C11b MoSi2(110) / CsCl-type RhAl(110) junction, layers listed bottom to top, 8:11 commensurate supercell, up to 2.2% strain, close-packed directions misaligned by 13° between successive crystals by r2SCAN + Landauer transport (remark: this method missed its lab check on sharp joins of pure metals; an idealized interface; sensitive to the cell, as the crystal has few channels) → areal resistance 15.9 fΩ m², average electron backscattering probability at the interface for incidence from the lower MoSi₂ 58.0 %, mean R for electrons entering the interface from the upper RhAl 89.0 %, specific Landauer conductance (per unit area) 0.04626 ×10¹⁵ S/m²
m-HfO₂, W_Hf-Oᵢ complex, ground-state configuration in each charge state by HSE (remark: the supercell may bias an open shell's anisotropy; not checked against measurements) → (0/-1) charge transition level above the VBM at -1.5% hydrostatic volume change 3.336 eV, (0/-1) charge transition level above the VBM at +1.5% hydrostatic volume change 3.314 eV, Fermi level above E_V at which the stable charge state changes between 0 and -1, with -2% biaxial strain in the (001) plane 3.408 eV, Fermi level above E_V at which the stable charge state changes between 0 and -1, with +2% biaxial strain in the (001) plane 3.320 eV, thermodynamic transition level ε(0/-1) relative to the valence band maximum, uniaxial stress along [100] giving -1% strain 3.346 eV, thermodynamic transition level ε(0/-1) relative to the valence band maximum, uniaxial stress along [100] giving +1% strain 3.277 eV
amorphous phase of In-Ga-Zn-O with 2:1:2 cation stoichiometry, O atom (bonded to 3 In and 1 Ga at 1.87 to 2.60 Å), melt-quench model no. 2, without defects by r²SCAN (remark: such values missed their lab check; a learned potential made the glass) → NQCC C_Q for ¹⁷O 2.43 MHz, EFG tensor asymmetry 0.60
HCl adsorbed on α-quartz SiO2(0001) with 9.7 F per nm², coverage 0.70 per nm², intact by HSE06-D3//r2SCAN+rVV10 (remark: not checked against measurements) → ΔE_ads (negative means binding) -0.20 eV
(111)-oriented silicon in which every top surface atom carries one H atom, etch step (*Si)GeBr3 + HF(g) + H2O(g) → *SiH + GeBr3F(g) + H2O(g) (HF breaking the last Ge-Si back bond, with H2O as the proton's relay), supercell cross-section 1.15 nm² by HSE06-D3(BJ)//r2SCAN+rVV10 (remark: its k-points omit Γ, so the gap may be too wide) → bottom of the slab's unoccupied states relative to vacuum at the end of the step, with any evolved gas removed -3.42 eV
wurtzite CoO(0001) with 5.7 bridging OH per nm² (a model of native cobalt oxide), reaction Ru(tmm)(CO)3 → Ru(tmm)(CO)2* + CO (Ru(tmm)(CO)3 = tricarbonyl(trimethylenemethane)ruthenium), 1.40 nm² supercell, gas pressure 10 Pa by transition-state theory on r2SCAN+rVV10 (remark: this method missed its lab check on sticking probabilities; a lower path may exist) → log10 of the net turnover frequency in s⁻¹ at 150 °C, neglecting competing reactions -9.4, log10 of the net turnover frequency in s⁻¹ at 250 °C, neglecting competing reactions -7.8, log10 of the net turnover frequency in s⁻¹ at 350 °C, neglecting competing reactions -6.6, log10 of the net turnover frequency in s⁻¹ at 450 °C, neglecting competing reactions -5.7
loss of a C atom from CCHCHC(C)CHC* to the Ru(0001) surface, leaving CCHCHCCHC* + C* by rev-vdW-DF2 (remark: not checked against measurements) → Δ_rE for separately adsorbed species -0.17 eV
the Ir adatom on fcc Ir(100), ideal cut by r²SCAN (remark: not checked against measurements; uses lower magnetic states in which it wasn't relaxed) → attempt frequency (Vineyard) 1.4 THz, imaginary-mode frequency magnitude ν_i at the TS 1.2 THz
a-InGaZnO₄ (cooling rate 3 K/ps), O atom (bonded to 1 In, 1 Ga and 1 Zn at 1.79 to 2.15 Å), melt-quench model no. 5, without defects by HSE06 on r2SCAN geometries (remark: such values missed their lab check; a learned potential made the glass) → NQCC C_Q for ¹⁷O 5.71 MHz
wurtzite GaN in P6₃mc, #186, Mg_Ga defect, charge 0, spin 1/2, about C1 symmetry, nucleus: Ga with 4 N at 1.91 to 1.96 Å, 3.8 Å from the atom with the most spin, mean of 2 alike by r2SCAN on HSE06 geometries (remark: may not be the lowest state of this charge; the cell is far too small for this state; the isotropic part lacks core polarization; in a test radical the isotropic part was over 25% off the all-electron value) → isotropic hyperfine parameter a(⁶⁹Ga) -19.7 MHz, axial hyperfine coupling constant b of ⁶⁹Ga (with A∥ = a + 2b) 1.07 MHz
aqueous germanium–germanium bond oxidation in the GeH(GeH₃)₂–GeH₃ cluster model of Ge with peracetic acid as the oxidant, one-step oxidation pathway at c_etchant = 1 M, model with 3 additional explicit H₂O by PBE0-D3(BJ)/SMD//B3LYP-D4 (remark: this method missed its lab check; the change with temperature is unreliable; B3LYP-D4 and ωB97M-V disagree, so the saddle may be misplaced; ωB97M-V's barriers for Ge and SiGe are far above those from measured etch rates) → decadic logarithm of the Eyring–Polanyi rate per bond in s⁻¹ at 80 °C with etchant at 1 mol dm⁻³ -7.4
B₂H₆ adsorbate on a clean bixbyite Y₂O₃(111) slab, non-dissociative adsorption, θ = 0.52 nm⁻² by ωB97M-V//r2SCAN+rVV10 (remark: not checked against measurements; at best metastable, as a reacted form is lower in r2SCAN+rVV10) → ΔE_ads (negative means binding) -0.66 eV